According to PBEsol+DMFT, monoclinic BaGa5IrRh (C2/m, No. 12) has a largest long-lived d-shell local moment in the paramagnetic state of 0.024 μ_B, a highest instantaneous on-site magnetic moment of the d electrons of 1.136 μ_B and an effective mass enhancement of 1.017.